When TiCoPtGa (F-43m, #216) is calculated with r2SCAN meta-GGA, the site moments (Ti) is 0.12 μB, the site moments (Co) is 1.71 μB and the site moments (Pt) is 0.19 μB.
We ran r2SCAN meta-GGA on La<sub>2</sub>Rh<sub>3</sub>Au<sub>4</sub> (Fmmm, #69) and found that its site moments (La) is -0.04 μB.
We ran r2SCAN meta-GGA on Ba<sub>4</sub>RhSb (C2/c, #15) and found that its site moments (Rh) is 0.06 μB.
When AmPN<sub>3</sub> (C222<sub>1</sub>, #20) is calculated with r2SCAN meta-GGA, the site moments (Am) is 4.84 μB.